Relaxed structures from a DFT study of these cases:
- H2O adsorbed on a full inhibitor layer of pyridine (bound by pyridine → C5H4N* + ½ H2; 4.2 per nm²) on bare Pt(111)
- the reaction C5H4N* + H2O → pyridine + OH* at a full inhibitor layer of pyridine (bound by pyridine → C5H4N* + ½ H2; 4.2 per nm²) on bare Pt(111)

They can include metastable forms and reference structures, such as a clean host or a free molecule. Learned potentials proposed many of the starting structures, and made any amorphous part.

A slab (C35H30N7OPt100), relaxed in r2SCAN+rVV10 with the first 50 atoms held:
173
Lattice="13.878 0 0 -6.939 12.0187 0 0 0 27.5" pbc="T T F"
Pt 0 1.602 6
Pt 2.776 1.602 6
Pt 5.551 1.602 6
Pt 8.327 1.602 6
Pt 11.102 1.602 6
Pt -1.388 4.006 6
Pt 1.388 4.006 6
Pt 4.163 4.006 6
Pt 6.939 4.006 6
Pt 9.715 4.006 6
Pt -2.776 6.41 6
Pt 0 6.41 6
Pt 2.776 6.41 6
Pt 5.551 6.41 6
Pt 8.327 6.41 6
Pt -4.163 8.814 6
Pt -1.388 8.814 6
Pt 1.388 8.814 6
Pt 4.163 8.814 6
Pt 6.939 8.814 6
Pt -5.551 11.217 6
Pt -2.776 11.217 6
Pt 0 11.217 6
Pt 2.776 11.217 6
Pt 5.551 11.217 6
Pt 1.388 0.801 8.266
Pt 4.163 0.801 8.266
Pt 6.939 0.801 8.266
Pt 9.715 0.801 8.266
Pt 12.49 0.801 8.266
Pt 0 3.205 8.266
Pt 2.776 3.205 8.266
Pt 5.551 3.205 8.266
Pt 8.327 3.205 8.266
Pt 11.102 3.205 8.266
Pt -1.388 5.609 8.266
Pt 1.388 5.609 8.266
Pt 4.163 5.609 8.266
Pt 6.939 5.609 8.266
Pt 9.715 5.609 8.266
Pt -2.776 8.012 8.266
Pt 0 8.012 8.266
Pt 2.776 8.012 8.266
Pt 5.551 8.012 8.266
Pt 8.327 8.012 8.266
Pt -4.163 10.416 8.266
Pt -1.388 10.416 8.266
Pt 1.388 10.416 8.266
Pt 4.163 10.416 8.266
Pt 6.939 10.416 8.266
Pt 8.334 0.017 10.493
Pt 11.111 0.003 10.531
Pt 1.4 2.386 10.486
Pt 4.205 2.403 10.522
Pt 0.012 4.82 10.5
Pt 2.822 4.799 10.5
Pt 11.095 4.814 10.515
Pt 1.403 7.186 10.501
Pt 6.953 7.175 10.495
Pt -5.514 9.617 10.494
Pt -2.772 9.613 10.494
Pt 0.024 9.589 10.499
Pt 5.538 9.606 10.488
Pt -1.388 11.994 10.527
Pt 6.918 11.999 10.53
Pt 2.815 0.045 10.585
Pt 6.994 2.405 10.618
Pt 9.717 2.445 10.586
Pt 12.46 2.383 10.555
Pt 5.559 4.774 10.579
Pt 8.338 4.808 10.556
Pt -4.168 7.227 10.635
Pt -1.399 7.162 10.555
Pt 4.217 7.218 10.564
Pt 2.766 9.555 10.566
Pt 1.386 4.008 12.718
Pt 2.853 6.376 12.747
Pt -1.369 8.779 12.71
Pt 6.987 8.825 12.685
Pt 2.777 11.166 12.721
Pt 5.572 1.498 12.805
Pt 0.064 1.608 12.799
Pt -1.297 3.986 12.762
Pt -5.553 11.214 12.757
Pt 0.021 11.166 12.781
Pt 2.8 1.517 12.878
Pt 11.19 1.624 12.884
Pt 6.951 3.808 12.878
Pt 4.163 3.971 12.901
Pt 9.754 4.011 12.898
Pt -2.734 6.381 12.918
Pt 0.067 6.386 12.906
Pt 5.565 6.433 12.902
Pt 8.268 6.439 12.893
Pt -4.137 8.776 12.919
Pt 1.413 8.803 12.875
Pt -2.721 11.164 12.925
Pt 5.615 11.21 12.855
Pt 8.364 1.496 12.964
Pt 4.187 8.811 12.951
C 6.977 6.016 14.483
C 9.142 1.17 14.735
C 3.502 3.528 14.699
N 6.902 4.657 14.704
C 0.555 6.917 14.732
N 10.483 1.392 14.783
N 2.897 2.317 14.764
N 10.124 4.674 14.841
C -3.047 5.825 14.762
N 1.02 8.189 14.788
C 4.64 9.398 14.765
N -3.86 9.503 14.826
N 5.412 10.514 14.778
C -3.113 10.633 14.764
H 6.923 7.916 15.489
C 6.891 6.844 15.635
H 1.826 0.901 15.799
H 12.218 1.637 15.847
H 3.999 5.302 15.792
H 6.69 11.787 15.76
H 4.753 0.177 15.897
H 7.413 0.645 15.878
C 8.479 0.837 15.926
C 11.167 1.387 15.929
C 2.305 1.869 15.877
H 6.605 3.037 15.925
C 6.698 4.116 15.903
C 3.533 4.326 15.85
H 0.127 5.154 15.87
C 0.444 6.188 15.921
C -2.651 6.473 15.933
H -2.083 7.39 15.854
H 8.964 8.118 15.923
C 1.264 8.815 15.943
H 1.626 9.835 15.863
C 6.025 10.942 15.888
H 9.175 3.259 15.996
C 9.774 4.156 16.021
H 3.755 7.868 15.972
C 4.369 8.758 15.98
C -4.337 9.03 15.98
C -2.79 11.298 15.951
C 6.732 6.29 16.889
C 2.32 2.62 17.038
C 2.949 3.865 17.017
C 6.626 4.904 17.039
C 9.185 0.787 17.121
C 10.546 1.085 17.128
C 0.716 6.814 17.127
C 1.102 8.154 17.15
C 5.802 10.325 17.106
C 10.144 4.757 17.211
C -2.992 5.932 17.162
C 4.93 9.24 17.151
C -4.084 9.681 17.176
C -3.296 10.83 17.155
H 0.079 10.938 17.181
H 6.671 6.94 17.755
H 1.841 2.238 17.93
H 2.969 4.482 17.909
H 8.67 0.531 18.04
H 11.126 1.081 18.042
H 6.481 4.439 18.005
H 6.298 10.697 17.993
H 9.839 4.309 18.147
H 0.613 6.262 18.056
H -2.685 6.429 18.076
H 1.295 8.682 18.074
H 4.719 8.745 18.093
H -4.496 9.285 18.095
H -0.971 10.403 18.113
O -0.205 10.986 18.101
H -3.086 11.373 18.071

A slab (C35H30N7OPt100), relaxed in r2SCAN+rVV10 with the first 50 atoms held:
173
Lattice="13.878 0 0 -6.939 12.0187 0 0 0 27.5" pbc="T T F"
Pt 0 1.602 6
Pt 2.776 1.602 6
Pt 5.551 1.602 6
Pt 8.327 1.602 6
Pt 11.102 1.602 6
Pt -1.388 4.006 6
Pt 1.388 4.006 6
Pt 4.163 4.006 6
Pt 6.939 4.006 6
Pt 9.715 4.006 6
Pt -2.776 6.41 6
Pt 0 6.41 6
Pt 2.776 6.41 6
Pt 5.551 6.41 6
Pt 8.327 6.41 6
Pt -4.163 8.814 6
Pt -1.388 8.814 6
Pt 1.388 8.814 6
Pt 4.163 8.814 6
Pt 6.939 8.814 6
Pt -5.551 11.217 6
Pt -2.776 11.217 6
Pt 0 11.217 6
Pt 2.776 11.217 6
Pt 5.551 11.217 6
Pt 1.388 0.801 8.266
Pt 4.163 0.801 8.266
Pt 6.939 0.801 8.266
Pt 9.715 0.801 8.266
Pt 12.49 0.801 8.266
Pt 0 3.205 8.266
Pt 2.776 3.205 8.266
Pt 5.551 3.205 8.266
Pt 8.327 3.205 8.266
Pt 11.102 3.205 8.266
Pt -1.388 5.609 8.266
Pt 1.388 5.609 8.266
Pt 4.163 5.609 8.266
Pt 6.939 5.609 8.266
Pt 9.715 5.609 8.266
Pt -2.776 8.012 8.266
Pt 0 8.012 8.266
Pt 2.776 8.012 8.266
Pt 5.551 8.012 8.266
Pt 8.327 8.012 8.266
Pt -4.163 10.416 8.266
Pt -1.388 10.416 8.266
Pt 1.388 10.416 8.266
Pt 4.163 10.416 8.266
Pt 6.939 10.416 8.266
Pt 8.338 0.014 10.489
Pt 11.112 0.003 10.531
Pt 1.399 2.388 10.487
Pt 4.204 2.405 10.52
Pt 0.013 4.82 10.503
Pt 2.822 4.8 10.502
Pt 11.095 4.815 10.516
Pt 1.403 7.185 10.503
Pt 6.955 7.175 10.495
Pt -5.513 9.616 10.495
Pt -2.772 9.612 10.493
Pt 0.023 9.585 10.497
Pt 5.54 9.606 10.489
Pt -1.388 11.995 10.52
Pt 6.919 12 10.529
Pt 2.815 0.046 10.584
Pt 6.996 2.405 10.612
Pt 9.72 2.445 10.585
Pt 12.46 2.382 10.559
Pt 5.559 4.775 10.578
Pt 8.34 4.809 10.555
Pt -4.166 7.228 10.639
Pt -1.399 7.159 10.558
Pt 4.218 7.218 10.566
Pt 2.768 9.554 10.566
Pt 1.388 4.009 12.721
Pt -1.37 8.775 12.71
Pt 6.99 8.823 12.686
Pt 2.779 11.165 12.723
Pt 5.571 1.499 12.797
Pt 0.068 1.609 12.801
Pt -1.294 3.988 12.764
Pt 2.854 6.379 12.751
Pt -5.551 11.213 12.756
Pt 0.02 11.165 12.769
Pt 2.802 1.517 12.878
Pt 11.195 1.627 12.892
Pt 6.952 3.807 12.871
Pt 4.163 3.973 12.899
Pt 9.755 4.004 12.896
Pt -2.735 6.376 12.929
Pt 0.067 6.389 12.919
Pt 5.568 6.433 12.904
Pt 8.271 6.436 12.894
Pt -4.136 8.773 12.925
Pt 1.413 8.807 12.871
Pt -2.72 11.162 12.915
Pt 5.617 11.212 12.852
Pt 8.362 1.494 12.951
Pt 4.191 8.812 12.952
C 6.978 6.008 14.483
C 9.134 1.117 14.714
C 3.517 3.523 14.701
N 6.906 4.648 14.7
C 0.576 6.922 14.738
N 10.47 1.366 14.784
N 2.911 2.312 14.766
N 10.125 4.655 14.84
C -3.045 5.807 14.771
N 1.026 8.202 14.789
C 4.656 9.396 14.765
N -3.849 9.513 14.83
N 5.423 10.516 14.776
C -3.086 10.632 14.756
H 6.935 7.903 15.497
C 6.906 6.831 15.639
H 7.412 0.477 15.813
H 1.863 0.886 15.81
H 4.032 5.288 15.799
H 6.7 11.794 15.75
H 4.833 0.157 15.867
C 8.464 0.728 15.884
C 11.138 1.346 15.941
H 12.185 1.619 15.881
C 2.341 1.854 15.886
H 6.633 3.021 15.916
C 6.721 4.102 15.898
C 3.567 4.312 15.857
H 0.211 5.145 15.877
C 0.519 6.182 15.923
C -2.642 6.437 15.949
H -2.072 7.355 15.88
H 8.953 8.16 15.945
C 1.306 8.823 15.938
H 1.632 9.853 15.859
C 6.042 10.944 15.881
C -2.73 11.293 15.937
H 9.182 3.225 15.981
C 9.781 4.121 16.016
H 3.797 7.853 15.972
C 4.402 8.749 15.979
C -4.331 9.062 15.99
C 6.767 6.271 16.893
C 3.007 3.84 17.031
C 6.665 4.884 17.039
C 9.155 0.669 17.085
C 10.507 1.004 17.124
C 2.379 2.594 17.053
C 0.854 6.792 17.122
C 1.224 8.139 17.14
C 4.972 9.229 17.147
C 5.836 10.32 17.099
C -3.236 10.847 17.148
C 10.161 4.706 17.21
C -2.973 5.881 17.176
C -4.063 9.722 17.178
H 6.723 6.916 17.765
H 3.045 4.448 17.929
H 8.638 0.373 17.992
H 11.07 0.992 18.047
H 1.92 2.204 17.953
H 6.54 4.416 18.006
H 0.81 6.227 18.047
H 6.338 10.691 17.983
H 9.864 4.245 18.143
H -2.653 6.371 18.089
H 1.493 8.645 18.06
H 4.777 8.725 18.088
H -4.487 9.35 18.103
H -2.991 11.373 18.065
H -0.761 8.374 18.213
H -2.166 8.923 18.175
O -1.527 8.527 18.779

A slab (C35H28N7Pt100), relaxed in r2SCAN+rVV10 with the first 50 atoms held:
170
Lattice="13.878 0 0 -6.939 12.0187 0 0 0 27.5" pbc="T T F"
Pt 0 1.602 6
Pt 2.776 1.602 6
Pt 5.551 1.602 6
Pt 8.327 1.602 6
Pt 11.102 1.602 6
Pt -1.388 4.006 6
Pt 1.388 4.006 6
Pt 4.163 4.006 6
Pt 6.939 4.006 6
Pt 9.715 4.006 6
Pt -2.776 6.41 6
Pt 0 6.41 6
Pt 2.776 6.41 6
Pt 5.551 6.41 6
Pt 8.327 6.41 6
Pt -4.163 8.814 6
Pt -1.388 8.814 6
Pt 1.388 8.814 6
Pt 4.163 8.814 6
Pt 6.939 8.814 6
Pt -5.551 11.217 6
Pt -2.776 11.217 6
Pt 0 11.217 6
Pt 2.776 11.217 6
Pt 5.551 11.217 6
Pt 1.388 0.801 8.266
Pt 4.163 0.801 8.266
Pt 6.939 0.801 8.266
Pt 9.715 0.801 8.266
Pt 12.49 0.801 8.266
Pt 0 3.205 8.266
Pt 2.776 3.205 8.266
Pt 5.551 3.205 8.266
Pt 8.327 3.205 8.266
Pt 11.102 3.205 8.266
Pt -1.388 5.609 8.266
Pt 1.388 5.609 8.266
Pt 4.163 5.609 8.266
Pt 6.939 5.609 8.266
Pt 9.715 5.609 8.266
Pt -2.776 8.012 8.266
Pt 0 8.012 8.266
Pt 2.776 8.012 8.266
Pt 5.551 8.012 8.266
Pt 8.327 8.012 8.266
Pt -4.163 10.416 8.266
Pt -1.388 10.416 8.266
Pt 1.388 10.416 8.266
Pt 4.163 10.416 8.266
Pt 6.939 10.416 8.266
Pt 8.337 0.016 10.489
Pt 11.112 0.002 10.531
Pt 1.4 2.388 10.488
Pt 4.204 2.405 10.52
Pt 0.015 4.82 10.504
Pt 2.822 4.8 10.503
Pt 11.097 4.813 10.516
Pt 1.403 7.185 10.504
Pt 6.953 7.175 10.495
Pt -5.513 9.616 10.495
Pt -2.773 9.611 10.492
Pt 0.022 9.586 10.495
Pt 5.539 9.605 10.488
Pt -1.388 11.996 10.519
Pt 6.919 11.999 10.531
Pt 2.814 0.045 10.583
Pt 6.996 2.406 10.616
Pt 9.72 2.444 10.584
Pt 12.461 2.382 10.558
Pt 5.558 4.775 10.58
Pt 8.339 4.809 10.555
Pt -4.166 7.226 10.637
Pt -1.398 7.158 10.557
Pt 4.216 7.218 10.567
Pt 2.766 9.555 10.565
Pt 1.391 4.006 12.725
Pt -1.371 8.774 12.705
Pt 6.987 8.824 12.685
Pt 2.776 11.166 12.723
Pt 5.571 1.499 12.799
Pt 0.069 1.608 12.802
Pt -1.292 3.987 12.764
Pt 2.853 6.378 12.753
Pt -5.552 11.211 12.759
Pt 0.019 11.167 12.766
Pt 2.805 1.513 12.877
Pt 11.198 1.626 12.887
Pt 6.948 3.81 12.877
Pt 4.16 3.972 12.905
Pt 9.752 4.003 12.893
Pt -2.736 6.375 12.924
Pt 0.073 6.385 12.922
Pt 5.567 6.435 12.905
Pt 8.271 6.439 12.892
Pt -4.139 8.777 12.924
Pt 1.41 8.808 12.868
Pt 4.184 8.811 12.949
Pt -2.721 11.161 12.914
Pt 5.616 11.209 12.854
Pt 8.361 1.496 12.953
C 6.979 6.019 14.482
C 9.14 1.121 14.714
C 3.509 3.515 14.703
N 6.904 4.66 14.704
C 0.559 6.942 14.744
N 10.477 1.367 14.78
N 2.924 2.294 14.768
N 10.122 4.652 14.837
C -3.046 5.803 14.765
N 0.998 8.223 14.785
C 4.63 9.4 14.764
N -3.831 9.503 14.831
N 5.415 10.507 14.777
C -3.056 10.612 14.759
H 6.94 7.92 15.489
C 6.904 6.848 15.635
H 7.421 0.486 15.821
H 1.914 0.84 15.811
H 3.983 5.292 15.802
H 1.521 9.913 15.838
H 6.713 11.762 15.756
H 4.926 0.094 15.869
C 8.474 0.734 15.887
C 11.15 1.346 15.933
H 12.198 1.613 15.868
C 2.368 1.82 15.888
H 6.615 3.039 15.926
C 6.707 4.119 15.904
C 3.538 4.306 15.859
H 0.17 5.186 15.908
C 0.459 6.229 15.943
C -2.644 6.438 15.941
H -2.075 7.355 15.87
C 1.203 8.881 15.93
C 6.039 10.923 15.885
C -2.64 11.232 15.941
H 9.177 3.226 15.982
C 9.777 4.122 16.014
H 3.717 7.886 15.972
H 8.999 8.131 15.952
C 4.349 8.765 15.979
C -4.263 9.019 16
C 6.751 6.294 16.889
C 2.982 3.824 17.032
C 6.643 4.907 17.04
C 9.171 0.672 17.085
C 10.524 1.004 17.119
C 2.387 2.563 17.054
C 0.697 6.885 17.142
C 1.039 8.236 17.144
C 4.928 9.232 17.148
C 5.818 10.303 17.101
C 10.156 4.71 17.207
C -2.978 5.884 17.166
C -3.907 9.62 17.194
C -3.072 10.734 17.16
H 6.698 6.944 17.756
H 3 4.436 17.927
H 8.658 0.376 17.994
H 11.093 0.988 18.039
H 1.934 2.162 17.952
H 6.505 4.444 18.008
H 6.329 10.661 17.985
H 9.856 4.253 18.141
H 0.6 6.345 18.078
H -2.664 6.373 18.082
H 4.717 8.735 18.089
H 1.207 8.781 18.065
H -4.269 9.204 18.126
H -2.766 11.218 18.081

A slab (C30H25N6OPt100), relaxed in r2SCAN+rVV10 with the first 50 atoms held:
162
Lattice="13.878 0 0 -6.939 12.0187 0 0 0 27.5" pbc="T T F"
Pt 0 1.602 6
Pt 2.776 1.602 6
Pt 5.551 1.602 6
Pt 8.327 1.602 6
Pt 11.102 1.602 6
Pt -1.388 4.006 6
Pt 1.388 4.006 6
Pt 4.163 4.006 6
Pt 6.939 4.006 6
Pt 9.715 4.006 6
Pt -2.776 6.41 6
Pt 0 6.41 6
Pt 2.776 6.41 6
Pt 5.551 6.41 6
Pt 8.327 6.41 6
Pt -4.163 8.814 6
Pt -1.388 8.814 6
Pt 1.388 8.814 6
Pt 4.163 8.814 6
Pt 6.939 8.814 6
Pt -5.551 11.217 6
Pt -2.776 11.217 6
Pt 0 11.217 6
Pt 2.776 11.217 6
Pt 5.551 11.217 6
Pt 1.388 0.801 8.266
Pt 4.163 0.801 8.266
Pt 6.939 0.801 8.266
Pt 9.715 0.801 8.266
Pt 12.49 0.801 8.266
Pt 0 3.205 8.266
Pt 2.776 3.205 8.266
Pt 5.551 3.205 8.266
Pt 8.327 3.205 8.266
Pt 11.102 3.205 8.266
Pt -1.388 5.609 8.266
Pt 1.388 5.609 8.266
Pt 4.163 5.609 8.266
Pt 6.939 5.609 8.266
Pt 9.715 5.609 8.266
Pt -2.776 8.012 8.266
Pt 0 8.012 8.266
Pt 2.776 8.012 8.266
Pt 5.551 8.012 8.266
Pt 8.327 8.012 8.266
Pt -4.163 10.416 8.266
Pt -1.388 10.416 8.266
Pt 1.388 10.416 8.266
Pt 4.163 10.416 8.266
Pt 6.939 10.416 8.266
Pt 8.323 0.008 10.543
Pt 2.78 0.052 10.543
Pt 1.39 2.396 10.496
Pt 4.195 2.405 10.508
Pt -2.766 4.792 10.515
Pt 0.024 4.822 10.507
Pt 2.818 4.802 10.505
Pt -1.391 7.16 10.545
Pt 1.405 7.193 10.503
Pt 6.949 7.176 10.492
Pt -5.522 9.626 10.469
Pt -2.765 9.6 10.467
Pt 0.03 9.604 10.536
Pt 5.543 9.608 10.495
Pt -1.361 12.007 10.501
Pt 4.173 12.017 10.53
Pt 7.002 2.408 10.629
Pt 9.728 2.432 10.586
Pt 12.475 2.375 10.555
Pt 5.554 4.772 10.586
Pt 8.334 4.787 10.556
Pt 4.218 7.218 10.564
Pt 9.705 7.172 10.555
Pt 2.771 9.558 10.568
Pt 6.917 11.995 10.57
Pt 1.396 4.003 12.739
Pt -1.422 8.783 12.729
Pt 7.021 8.829 12.693
Pt 2.799 11.162 12.718
Pt 5.551 1.502 12.767
Pt 0.084 1.6 12.821
Pt -1.285 3.991 12.764
Pt 2.862 6.376 12.752
Pt -4.135 8.819 12.787
Pt -2.764 11.146 12.772
Pt -5.489 11.171 12.822
Pt 2.814 1.489 12.864
Pt 11.211 1.619 12.875
Pt 6.956 3.807 12.886
Pt 4.158 3.973 12.906
Pt 9.776 4.026 12.901
Pt -2.752 6.416 12.874
Pt 0.058 6.393 12.908
Pt 5.586 6.444 12.905
Pt 8.297 6.454 12.852
Pt 1.415 8.791 12.879
Pt 4.206 8.815 12.944
Pt -0.019 11.166 12.877
Pt 5.666 11.207 12.879
Pt 8.401 1.505 12.991
C 7.08 6.044 14.48
C 3.509 3.475 14.699
N 6.927 4.693 14.697
C -3.131 5.948 14.732
C 0.512 6.932 14.742
C 9.2 1.247 14.77
N 10.542 1.455 14.787
N 3.001 2.221 14.761
N 10.126 4.753 14.838
N 1.025 8.182 14.789
C 4.662 9.382 14.763
N 5.417 10.507 14.791
O -0.263 11.078 14.879
H -1.188 10.806 14.971
H 7.244 7.942 15.487
C 7.079 6.88 15.627
H 2.182 0.661 15.819
H 12.303 1.721 15.807
H 3.884 5.268 15.809
H -2.372 7.661 15.764
H 6.658 11.799 15.797
H 7.503 0.692 15.944
C 11.252 1.483 15.919
C 2.551 1.676 15.898
H 6.516 3.096 15.92
C 6.674 4.168 15.895
C 3.514 4.253 15.865
H -0.041 5.211 15.892
C 0.332 6.227 15.934
C -2.848 6.695 15.877
H 3.798 7.82 15.944
C 1.27 8.821 15.937
H 1.621 9.84 15.853
C 6.009 10.94 15.911
C 8.554 0.95 15.978
H 9.251 3.32 16.033
C 9.786 4.257 16.032
C 4.4 8.718 15.966
C 6.869 6.337 16.878
C 3.042 3.711 17.048
C 6.642 4.966 17.025
C 10.651 1.22 17.136
C 2.566 2.4 17.076
C -3.175 6.176 17.118
C 0.613 6.858 17.137
C 1.063 8.177 17.145
C 4.947 9.196 17.145
C 5.789 10.305 17.119
C 9.289 0.925 17.154
C 10.078 4.936 17.2
H 6.879 6.984 17.748
H 11.244 1.238 18.04
H 2.203 1.946 17.989
H 3.044 4.31 17.952
H 6.456 4.517 17.992
H -2.952 6.741 18.017
H 6.267 10.678 18.015
H 8.795 0.69 18.091
H 9.788 4.503 18.149
H 0.464 6.326 18.07
H 1.269 8.702 18.069
H 4.747 8.681 18.079

A slab (C30H25N6OPt100), relaxed in r2SCAN+rVV10 with the first 50 atoms held:
162
Lattice="13.878 0 0 -6.939 12.0187 0 0 0 27.5" pbc="T T F"
Pt 0 1.602 6
Pt 2.776 1.602 6
Pt 5.551 1.602 6
Pt 8.327 1.602 6
Pt 11.102 1.602 6
Pt -1.388 4.006 6
Pt 1.388 4.006 6
Pt 4.163 4.006 6
Pt 6.939 4.006 6
Pt 9.715 4.006 6
Pt -2.776 6.41 6
Pt 0 6.41 6
Pt 2.776 6.41 6
Pt 5.551 6.41 6
Pt 8.327 6.41 6
Pt -4.163 8.814 6
Pt -1.388 8.814 6
Pt 1.388 8.814 6
Pt 4.163 8.814 6
Pt 6.939 8.814 6
Pt -5.551 11.217 6
Pt -2.776 11.217 6
Pt 0 11.217 6
Pt 2.776 11.217 6
Pt 5.551 11.217 6
Pt 1.388 0.801 8.266
Pt 4.163 0.801 8.266
Pt 6.939 0.801 8.266
Pt 9.715 0.801 8.266
Pt 12.49 0.801 8.266
Pt 0 3.205 8.266
Pt 2.776 3.205 8.266
Pt 5.551 3.205 8.266
Pt 8.327 3.205 8.266
Pt 11.102 3.205 8.266
Pt -1.388 5.609 8.266
Pt 1.388 5.609 8.266
Pt 4.163 5.609 8.266
Pt 6.939 5.609 8.266
Pt 9.715 5.609 8.266
Pt -2.776 8.012 8.266
Pt 0 8.012 8.266
Pt 2.776 8.012 8.266
Pt 5.551 8.012 8.266
Pt 8.327 8.012 8.266
Pt -4.163 10.416 8.266
Pt -1.388 10.416 8.266
Pt 1.388 10.416 8.266
Pt 4.163 10.416 8.266
Pt 6.939 10.416 8.266
Pt 2.78 0.044 10.544
Pt 8.321 0.016 10.545
Pt 1.39 2.389 10.495
Pt 4.195 2.394 10.51
Pt -2.761 4.79 10.516
Pt 0.026 4.819 10.507
Pt 2.816 4.794 10.5
Pt -1.394 7.158 10.548
Pt 1.383 7.201 10.5
Pt 4.178 7.233 10.509
Pt 6.962 7.175 10.481
Pt -5.519 9.616 10.475
Pt -2.768 9.596 10.47
Pt 0.018 9.613 10.538
Pt 5.547 9.603 10.493
Pt -1.362 12.013 10.508
Pt 4.174 12.012 10.529
Pt 9.731 2.431 10.585
Pt 12.476 2.368 10.554
Pt 5.556 4.747 10.566
Pt 8.344 4.785 10.555
Pt 9.708 7.164 10.578
Pt 2.758 9.574 10.567
Pt 6.919 11.987 10.569
Pt 7.008 2.414 10.655
Pt 1.402 3.99 12.738
Pt 2.836 6.369 12.735
Pt 5.529 6.422 12.728
Pt -1.423 8.778 12.736
Pt 7.015 8.788 12.701
Pt 2.794 11.167 12.722
Pt 5.564 1.525 12.78
Pt 0.09 1.583 12.819
Pt -1.272 3.975 12.76
Pt -4.137 8.796 12.798
Pt -5.489 11.148 12.819
Pt -2.764 11.138 12.773
Pt 2.821 1.478 12.861
Pt 11.216 1.6 12.875
Pt 6.974 3.885 12.925
Pt 4.169 3.969 12.915
Pt 9.81 4.009 12.908
Pt -2.735 6.403 12.89
Pt 0.064 6.388 12.919
Pt 8.278 6.415 12.888
Pt 1.407 8.799 12.873
Pt 4.198 8.807 12.917
Pt -0.022 11.174 12.877
Pt 5.669 11.187 12.878
Pt 8.393 1.527 12.997
C 3.498 3.47 14.699
C -3.033 5.893 14.749
C 7.57 5.978 14.681
C 0.556 6.928 14.745
C 4.715 9.31 14.739
C 9.196 1.236 14.77
N 10.543 1.411 14.783
N 2.998 2.211 14.759
N 7.082 4.715 14.779
N 1.058 8.183 14.785
N 5.443 10.453 14.784
N 10.218 4.701 14.854
O -0.257 11.072 14.88
H -1.172 10.771 14.972
H 7.955 7.798 15.744
H 2.179 0.648 15.81
H 12.316 1.606 15.798
H 3.838 5.269 15.809
C 7.591 6.782 15.827
H -2.231 7.582 15.788
H 1.684 9.837 15.838
H 6.685 11.737 15.8
H 7.489 0.722 15.947
C 11.26 1.393 15.911
C 2.54 1.666 15.892
H 6.273 3.183 15.888
C 3.478 4.25 15.863
C 6.646 4.199 15.933
H 0.06 5.194 15.902
C 0.423 6.214 15.938
C -2.711 6.618 15.898
H 3.926 7.685 15.885
C 4.513 8.592 15.922
C 1.34 8.816 15.929
C 6.059 10.859 15.901
C 8.548 0.943 15.977
C 9.897 4.194 16.049
H 9.338 3.272 16.05
C 2.998 3.708 17.043
C 7.147 6.258 17.031
C 9.288 0.872 17.148
C 10.659 1.12 17.126
C 2.535 2.392 17.068
C 6.674 4.95 17.093
C -3.005 6.081 17.14
C 0.737 6.84 17.135
C 1.179 8.162 17.138
C 5.092 9.037 17.099
C 5.899 10.172 17.089
C 10.232 4.849 17.22
H 2.981 4.311 17.944
H 7.176 6.872 17.925
H 11.259 1.099 18.026
H 2.165 1.937 17.978
H 6.32 4.513 18.019
H -2.747 6.628 18.041
H 4.94 8.48 18.017
H 6.398 10.525 17.983
H 8.791 0.637 18.083
H 0.624 6.3 18.07
H 1.414 8.681 18.058
H 9.959 4.405 18.169
